{"compound": "an N dangling bond (backed by three Al) with O in place of the N near the interface of Al2O3 on Al0.25Ga0.75N(0001)", "system": "1.3 Å into the Al0.25Ga0.75N from interface 2, the N face, (000-1), of Al0.25Ga0.75N against Al2O3", "method": "HISS", "remark": "one site in one model; shallow levels aren't counted", "stable charge with the Fermi level at the VBM of Al0.25Ga0.75N [e]": 1, "stable charge with the Fermi level at the CBM of Al0.25Ga0.75N [e]": 0.00}
{"compound": "an N dangling bond (backed by two Si and one Ga) near the interface of Si3N4 on the polar faces of Al0.25Ga0.75N", "system": "1.4 Å into the amorphous Si3N4 from interface 1, the metal face, (0001), of Al0.25Ga0.75N against Si3N4", "method": "HISS", "remark": "one site in one model; shallow levels aren't counted", "stable charge with the Fermi level at the VBM of Al0.25Ga0.75N [e]": 0.00, "stable charge with the Fermi level at the CBM of Al0.25Ga0.75N [e]": -1}
{"compound": "N dangling bond (backed by three Ga) with added H near the interface of SiO2 on the polar faces of Al0.25Ga0.75N", "system": "d = 1.1 Å into Al0.25Ga0.75N, interface 2: N-polar Al0.25Ga0.75N(000-1)/SiO2", "method": "hybrid DFT (HSE06)", "remark": "one site in one model; shallow levels aren't counted; a lower structure may be missing", "stable charge with the Fermi level at the VBM of Al0.25Ga0.75N [e]": 1, "stable charge with the Fermi level at the CBM of Al0.25Ga0.75N [e]": 0.00}